{"formula": "CaPt₄B", "sg": "#191", "xc": "r2SCAN", "⟨V_Bader⟩(Ca) [Å3]": 13.0, "⟨V_Bader⟩(Pt) [Å3]": 19.5, "⟨V_Bader⟩(B) [Å3]": 6.1}
{"formula": "B2 ErZn", "sg": "#221", "xc": "r2SCAN", "⟨V_Bader⟩(Er) [Å3]": 17.9, "⟨V_Bader⟩(Zn) [Å3]": 25.3}
{"formula": "ordered MgTe₀.₅S₀.₅", "sg": "#156", "xc": "r²SCAN+rVV10", "⟨V_Bader⟩(Mg) [Å3]": 6.9, "⟨V_Bader⟩(Te) [Å3]": 53.4, "⟨V_Bader⟩(S) [Å3]": 42.9}
{"formula": "Ba₄Au₃S", "sg": "#6", "xc": "r2SCAN", "⟨V_Bader⟩(Ba) [Å3]": 29.8, "⟨V_Bader⟩(Au) [Å3]": 39.2, "⟨V_Bader⟩(S) [Å3]": 37.2}
{"formula": "Sr3Sc2Ge3O12", "sg": "Ia-3d", "xc": "r2SCAN", "⟨V_Bader⟩(Sr) [Å3]": 15.7, "⟨V_Bader⟩(Sc) [Å3]": 8.4, "⟨V_Bader⟩(Ge) [Å3]": 8.0, "⟨V_Bader⟩(O) [Å3]": 14.5}
{"formula": "C₁₃H₁₂F₃NO₂", "sg": "#4", "xc": "r²SCAN+rVV10", "⟨V_Bader⟩(C) [Å3]": 8.9, "⟨V_Bader⟩(H) [Å3]": 6.2, "⟨V_Bader⟩(O) [Å3]": 16.0, "⟨V_Bader⟩(N) [Å3]": 16.3, "⟨V_Bader⟩(F) [Å3]": 15.1}
{"formula": "SrLaAgSe₂S", "sg": "#63", "xc": "r²SCAN+rVV10", "⟨V_Bader⟩(Ag) [Å3]": 20.4, "⟨V_Bader⟩(Sr) [Å3]": 19.8, "⟨V_Bader⟩(La) [Å3]": 20.9, "⟨V_Bader⟩(Se) [Å3]": 33.8, "⟨V_Bader⟩(S) [Å3]": 27.3}
{"formula": "Ti2IrCu", "sg": "P4/mmm", "xc": "r2SCAN", "⟨V_Bader⟩(Ti) [Å3]": 9.8, "⟨V_Bader⟩(Ir) [Å3]": 23.1, "⟨V_Bader⟩(Cu) [Å3]": 15.7}
{"formula": "CsLiGaI3", "sg": "P21/m", "xc": "r²SCAN+rVV10", "⟨V_Bader⟩(Cs) [Å3]": 40.2, "⟨V_Bader⟩(Li) [Å3]": 4.2, "⟨V_Bader⟩(Ga) [Å3]": 25.1, "⟨V_Bader⟩(I) [Å3]": 54.8}
{"formula": "AuSn₃", "sg": "#121", "xc": "r2SCAN", "⟨V_Bader⟩(Au) [Å3]": 24.9, "⟨V_Bader⟩(Sn) [Å3]": 24.9}
{"formula": "YTaON2", "sg": "P-1", "xc": "r2SCAN", "⟨V_Bader⟩(Y) [Å3]": 12.6, "⟨V_Bader⟩(Ta) [Å3]": 9.5, "⟨V_Bader⟩(O) [Å3]": 12.4, "⟨V_Bader⟩(N) [Å3]": 13.6}
{"formula": "LiPrSn₂", "sg": "#63", "xc": "r2SCAN", "⟨V_Bader⟩(Li) [Å3]": 3.3, "⟨V_Bader⟩(Pr) [Å3]": 24.6, "⟨V_Bader⟩(Sn) [Å3]": 35.2}
{"formula": "BiAs2S4", "sg": "P1", "xc": "r²SCAN+rVV10", "⟨V_Bader⟩(Bi) [Å3]": 24.1, "⟨V_Bader⟩(As) [Å3]": 20.1, "⟨V_Bader⟩(S) [Å3]": 27.1}
{"formula": "Gd₂SnH₂", "sg": "#139", "xc": "r2SCAN", "⟨V_Bader⟩(Gd) [Å3]": 18.4, "⟨V_Bader⟩(Sn) [Å3]": 36.0, "⟨V_Bader⟩(H) [Å3]": 7.8}
{"formula": "HfZrGa", "sg": "#69", "xc": "r2SCAN", "⟨V_Bader⟩(Hf) [Å3]": 19.6, "⟨V_Bader⟩(Zr) [Å3]": 18.4, "⟨V_Bader⟩(Ga) [Å3]": 21.7}
{"formula": "Li2SrSnS4", "sg": "I-42m", "xc": "r2SCAN", "⟨V_Bader⟩(Li) [Å3]": 3.9, "⟨V_Bader⟩(Sr) [Å3]": 19.6, "⟨V_Bader⟩(Sn) [Å3]": 16.9, "⟨V_Bader⟩(S) [Å3]": 33.8}